amorphous HfO2 with 6.7 F atoms/nm², surface Hf atom (bonded to 5 O and F, and to N of the adsorbate; 3.3 Å below the adsorbate-free surface's top heavy atom) beside intact adsorbed SiMe3(NMe2), adsorption density 0.84 nm⁻² by PBEsol ΔSCF on r2SCAN+rVV10 geometries (remark: its lab check passed, but had no case like this; one small patch, and a learned potential made the glass; the surface is metastable, as it has a lower form; less sure for a transition metal in a compound) -> ΔEB(Hf 4f7/2) relative to the substrate line 0.59 eV